DFT results

formula; space group; system; functional; remark; result
Ni2AgCuAl6; P3m1; neutral Al-on-Ni antisite (site 1 of 2), 40-atom cell, from the pure elements; PET-OMat-S (machine-learned potential); -; ΔEf 2.2 eV
tetragonal RhIn₂; P4/mmm, tetragonal; point defect Co_Rh, 1 in 8; HSE06; doubtful: it includes the strain energy of another functional's geometry; substitutional energy 2.1 eV
YIr2P2; P4/nmm; (100) surface, 6.1 Å film; PBEsol; -; surface formation energy 1.6 J/m²
WC-type ZrTe; -; point defect Ta_Zr, 1 in 18; PBEsol; -; substitutional energy 2.3 eV
trigonal KCdSbCl₆ (112̄0) surface; P312, trigonal; 3.4 Å film; r²SCAN; -; "average distance from each atom to its closest neighbor 2.553 Å; slab thickness d between the centres of the outermost atoms 3.116 Å; smallest interatomic separation 2.407 Å"
LaCN2F; Cmcm; (100) surface, 7.7 Å film; HSE06; -; calculated electronic band gap 4.5 eV
tetragonal SrScP; P4/nmm, tetragonal; point defect Cl_P, 1 in 8; PBEsol; -; density of states within about 0.4 eV of the Fermi energy 0.895 states/eV per atom
triclinic Ag₂InGaSeTe₃; P1, triclinic; -; r²SCANh; doubtful: it includes the strain energy of another functional's geometry; mixing energy relative to Ag₂Ga₂SeTe₃ and Ag₂In₂SeTe₃ in the C2 structure 1.388 meV atom⁻¹